Computed values

Formula  Theory  Remark  Thermochemical threshold energy at 0 K [eV]
ion-pair dissociation of gaseous Re(OH) into Re⁺ and OH⁻ by electron impact  r²SCAN-D4//ωB97X-D3(BJ)  not checked against measurements; includes a large, rough spin-orbit shift  9.54